Simulation summary

HSE06 on r²SCAN geometries run on a-InGaZnO (In:Ga:Zn = 4:1:1), In atom (bonded to 6 O; 2.99 Å from the defect) at interstitial H (charge +1; as a hydroxyl; nearest metals In at 2.7 Å, Zn at 2.7 Å, Zn at 2.8 Å, In at 2.8 Å and In at 2.9 Å) (remark: such values missed their lab check, which had only other elements; a learned potential made the glass) finished: ¹¹⁵In C_Q = -253 MHz
LAK on r²SCAN geometries run on amorphous In-Zn oxide (In:Zn = 1:5), In atom (bonded to 5 O at 2.12 to 2.18 Å), defect-free, quenched sample 3 (remark: such values missed their lab check, which had only other elements; a learned potential made the glass; the sign means little, as η is near 1) finished: ¹¹⁵In C_Q = 141 MHz
r²SCAN run on amorphous In-Ga mixed oxide with a molar In-to-Ga ratio of 2:1, In atom (bonded to 5 O; 3.94 Å from the defect) at an O vacancy (charge +2; the missing O was bonded to 3 In; nearest metals In at 2.3 Å, In at 2.6 Å, Ga at 2.9 Å, In at 3.3 Å and Ga at 3.4 Å) (remark: such values missed their lab check, which had only other elements; a learned potential made the glass) finished: ¹¹⁵In C_Q = 112 MHz, asymmetry ηQ of the quadrupole coupling tensor = 0.25
HSE06 on r²SCAN geometries run on amorphous In-Ga oxide (In:Ga = 1:1), In atom (bonded to 6 O; 3.90 Å from the defect) at an O vacancy (charge +2; the missing O was bonded to 2 In and 1 Ga; nearest metals In at 2.3 Å, In at 2.4 Å, Ga at 3.3 Å, In at 3.4 Å and In at 3.6 Å) (remark: such values missed their lab check, which had only other elements; a learned potential made the glass) finished: ¹¹⁵In C_Q = -135 MHz